Li2MgCdP2 in #115 was studied in r2SCAN+rVV10, where its computed VBM–CBM gap equals 1.74 eV.